DFT results

## amorphous In-Ga-O with In:Ga = 1:5, O atom (bonded to 1 In and 2 Ga; 3.07 Å from the defect) at an O vacancy holding one H (charge -1; as H on metal; the missing O was bonded to 1 In and 2 Ga; nearest metals In at 1.9 Å, Ga at 2.0 Å, Ga at 2.8 Å, Ga at 3.5 Å and Ga at 3.6 Å)
HSE06 on r²SCAN geometries results
remark: such values missed their lab check; a learned potential made the glass; it may ionize in a larger cell; metals trap two of the electrons, and in HSE06 such forms are almost never as stable as charge +1
quadrupole coupling C_Q of ¹⁷O: 5.13 MHz